First-principles data

With PBEsol on HSE06 geometries, we obtain for a Ge vacancy (charge -1; spin moment 1 μB; 7.8 Å into the Si0.5Ge0.5 from the interface; nearest its centre are Si at 1.9 Å, Si at 2.0 Å and Ge at 2.0 Å) in a stack of coherently strained Si₀.₅Ge₀.₅ on (001) silicon (remark: atoms' shifts narrowly missed their lab check; one small model of the interface) an initial-state contribution to the defect-induced Ge 2p binding-energy shift of an atom 4.4 Å from the defect's center of -0.20 eV.